Na₃AgSn₂O₆ (sodium silver tin oxide) (C2/m) by r²SCAN → ΔE(VB1–VB2) 0.00 eV
Br₄CeCl₂Cs₂ (C2/m) by r2SCAN+rVV10 → ΔE(VB1–VB2) 0.09 eV
HgZrI2 (R3m) by r2SCAN+rVV10 → ΔE(VB1–VB2) 1.78 eV
Sr4SBr6 (P42/nmc) by r2SCAN+rVV10 → ΔE(VB1–VB2) 0.00 eV
Ba2MgO3 (C2/c) by r²SCAN → ΔE(VB1–VB2) 0.00 eV
Rb3Tl3MgCl8 (R-3m) by r2SCAN+rVV10 → ΔE(VB1–VB2) 0.00 eV
AlO₆SbSn (P3̄1c) by r²SCAN → ΔE(VB1–VB2) 0.00 eV
RbTlMoS₄ (rubidium thallium molybdenum sulfide) (Cmcm) by r2SCAN+rVV10 → ΔE(VB1–VB2) 0.50 eV
AtFPb (P4/nmm) by r2SCAN+rVV10 → ΔE(VB1–VB2) 0.28 eV
intermetallic KMgBi (P4/nmm) by r2SCAN+rVV10 → ΔE(VB1–VB2) 0.00 eV
Bi2CdS4 (C2/m) by r2SCAN+rVV10 → ΔE(VB1–VB2) 0.05 eV
C₄₀H₃₂N₂O₄ (P1̄) by r2SCAN+rVV10 → ΔE(VB1–VB2) 0.02 eV
Rb₂Ca₂USe₆ (rubidium calcium uranium selenide) (C2/m) by r2SCAN+rVV10 → ΔE(VB1–VB2) 0.14 eV
KIrZnH₆ (potassium iridium zinc hydride) (P312) by r²SCAN → ΔE(VB1–VB2) 0.00 eV
Li₂ReH₉ (lithium rhenium hydride) (Cm) by r²SCAN → ΔE(VB1–VB2) 0.08 eV
Na2SiTeO6 (R3) by r²SCAN → ΔE(VB1–VB2) 0.01 eV